Within PBEsol, monoclinic Na₃ScP₂O₈ in C2/m is found to have an enthalpy of formation of -2.59 eV atom⁻¹.
Within HSE06, monoclinic HfTiRuPtSb₂ in Cc is found to have an enthalpy of formation of -1.00 eV atom⁻¹.
Within r2SCAN+SOC, monoclinic YIn₂GaN₄ in Pm is found to have an enthalpy of formation of -0.59 eV atom⁻¹.
tetragonal HfTiZnIn in P4mm was studied in MS-B86bl, where its enthalpy of formation equals -0.21 eV atom⁻¹.
Co4In3Ge in Pmmm was studied in r2SCAN, where its enthalpy of formation equals 0.15 eV atom⁻¹.
Within r2SCAN+D3(BJ), rhombohedral Ba₂AuAs in R3m (remark: doubtful: it includes the strain energy of another functional's geometry) is found to have an enthalpy of formation of -1.03 eV atom⁻¹.
Within HSE06, orthorhombic La₄Cu₂AuGe in Pmm2 is found to have an enthalpy of formation of -0.52 eV atom⁻¹.
orthorhombic Hg₃MgS₂Se₂ in Cmm2 was studied in PBEsol, where its enthalpy of formation equals -0.47 eV atom⁻¹.